gas-phase dissociative ionization e⁻ + TeMe(vinyl) → Te(vinyl)⁺ + CH3 + 2 e⁻; ωB97M-V//ωB97X-D3(BJ) (remark: not checked against measurements); thermodynamic threshold (T = 0 K) 10.47 eV
the gas-phase dissociative electron attachment e⁻ + Ta(NtBu)Br2 → Ta(NtBu)Br⁻ + Br; ωB97M-V//ωB97X-D3(BJ) (remark: not checked against measurements; includes a large, rough spin-orbit shift); thermodynamic threshold (T = 0 K) 2.72 eV
electron-induced dipolar dissociation of gaseous B2Br4 into Br⁻ and BBr2BBr⁺, parent molecule: diboron tetrabromide; B2GP-PLYP-D3(BJ)//ωB97X-D3(BJ) (remark: not checked against measurements); thermodynamic threshold (T = 0 K) 8.05 eV
gas-phase dissociative ionization e⁻ + AsMe2(NHMe) → AsMe(NHMe)⁺ + CH3 + 2 e⁻; r2SCAN-D4//ωB97X-D3(BJ) (remark: not checked against measurements); thermodynamic threshold (T = 0 K) 8.95 eV
gas-phase ion-pair formation e⁻ + SiBr(OMe) → SiBr⁺ + OCH3⁻ + e⁻; r2SCAN-D4//ωB97X-D3(BJ) (remark: not checked against measurements); thermodynamic threshold (T = 0 K) 10.53 eV
gas-phase dissociative ionization e⁻ + HNEtMe → CH3NHCHCH3 + H⁺ + 2 e⁻, parent molecule: ethylmethylamine; ωB97M-V//ωB97X-D3(BJ); thermodynamic threshold (T = 0 K) 17.27 eV
the gas-phase ion-pair formation e⁻ + RuF2Cl2 → RuF2Cl⁺ + Cl⁻ + e⁻; r2SCAN-D4//ωB97X-D3(BJ) (remark: not checked against measurements; a ground state's spin is unsure); thermodynamic threshold (T = 0 K) 8.81 eV
gas-phase ion-pair formation e⁻ + Rh(acac)3 → Rh(acac)2⁺ + acac⁻ + e⁻, acac: acetylacetonato; B2GP-PLYP-D3(BJ)//ωB97X-D3(BJ) (remark: not checked against measurements; a ground state's spin is unsure); thermodynamic threshold (T = 0 K) 7.66 eV
gas-phase dissociative electron attachment e⁻ + Mo(EtCp)(CO)(NO) → Mo(EtCp)(CO) + NO⁻; B2GP-PLYP-D3(BJ)//ωB97X-D3(BJ) (remark: not checked against measurements; spin-contaminated); thermodynamic threshold (T = 0 K) 3.86 eV
gas-phase dissociative electron attachment e⁻ + TiCl3(NEtMe) → TiCl2(NEtMe)⁻ + Cl; PBE0-D3(BJ)//ωB97X-D3(BJ) (remark: not checked against measurements); thermodynamic threshold (T = 0 K) 2.88 eV
gas-phase dissociative ionization e⁻ + BF3(SMe2) → BF2(SMe2) + F⁺ + 2 e⁻; ωB97M-V//ωB97X-D3(BJ) (remark: not checked against measurements); thermodynamic threshold (T = 0 K) 24.71 eV
the gas-phase ion-pair formation e⁻ + Cu(allyl)2 → Cu(allyl)⁺ + allyl⁻ + e⁻; ωB97M-V//ωB97X-D3(BJ) (remark: not checked against measurements); thermodynamic threshold (T = 0 K) 8.15 eV